First-principles data

crystal; case; theory; remark; hole barrier (interface that the polarization points toward) [eV]
MFM capacitor at V = 0 (film: Pca21 Hf0.5Zr0.5O2 (001), both electrodes: Pt (110)); ferroelectric: ordered alloy, 8 cation layers, single domain, electrodes: FCC Pt strained to the ferroelectric, interfaces: abrupt, polarization reference: cubic fluorite; HSE06 band edges on the r2SCAN+rVV10 line-up; "this method missed its lab check; the electrode is strained by up to 5.7%; an electrode reconstructed"; 2.04